Calculated properties

Crystal  Space group  System  Theory  Result
tetragonal Co2PtCu  P4mm  -  DFT-r2SCAN  electronic DOS in a window of about ±0.2 eV centered on the Fermi energy 0.582 states/eV per atom; avg. Fermi velocity v_F 4.748 10⁵ m/s; spin polarisation of the electronic states near the Fermi level -50.68 %; maximum atom-resolved spin moment 2.078 μ_B; orbital magnetic moment μ_L of the most magnetic species 0.081 μ_B
tetragonal EuOBr  P4/nmm  +2.4% [001] uniaxial strain  rev-vdW-DF2  electronic DOS in a window of about ±0.2 eV centered on the Fermi energy 1.821 states/eV per atom; spin polarisation of the electronic states near the Fermi level 100 %; maximum atom-resolved spin moment 6.086 μ_B; E(ε) − E(0) -0.007 meV per atom; uniaxial stress (+ tensile, − compressive) 0.205 GPa
rhombohedral Al4BN4Sb  R3m  under 1 GPa pressure  DFT (LDA)  electronic DOS in a window of about ±0.2 eV centered on the Fermi energy 0.119 states/eV per atom
hexagonal Hf4C2AsS  P-6m2  -0.5% [0001] uniaxial strain  DFT-PBEsol  electronic DOS in a window of about ±0.2 eV centered on the Fermi energy 0.332 states/eV per atom; E(ε) − E(0) 0.276 meV per atom; uniaxial stress (+ tensile, − compressive) -1.237 GPa